Calculated properties

When Bi$_3$S$_3$O$_2$ (I4/mmm) (+3% [100] uniaxial strain) is calculated with rVV10 (remark: without LO-TO splitting), the highest Γ-point phonon frequency is 487 cm⁻¹.

We ran DFT-PBEsol on calcium platinum lead oxide (CaPtPb$_2$O$_6$) (Cmmm) (+3% [100] uniaxial strain) (remark: without LO-TO splitting) and found that its highest Γ-point phonon frequency is 594 cm⁻¹.

When Mn$_2$P (dimanganese phosphide) (P4/nmm) is calculated with SevenNet-l3i5 (machine-learned potential) (remark: not the ground state; without LO-TO splitting), the highest Γ-point phonon frequency is 447 cm⁻¹.

When cesium potassium indium bromide (Cs$_2$KInBr$_4$) (P2/m) is calculated with DFT-PBEsol (remark: without LO-TO splitting), the highest Γ-point phonon frequency is 111 cm⁻¹.

When CsCl-type rhodium aluminide ((111) in-plane biaxial strain of -1%) is calculated with DFT-r2SCAN (remark: without LO-TO splitting), the highest Γ-point phonon frequency is 306 cm⁻¹.

When AuGeP (R3m) is calculated with DFT-PBEsol (remark: without LO-TO splitting), the highest Γ-point phonon frequency is 457 cm⁻¹.

We ran DFT (LDA) on antiperovskite TlY$_3$C (Pm-3m) (remark: without LO-TO splitting) and found that its highest Γ-point phonon frequency is 313 cm⁻¹.

We ran DFT-r2SCAN on D022 hafnium trialuminide (remark: without LO-TO splitting) and found that its highest Γ-point phonon frequency is 337 cm⁻¹.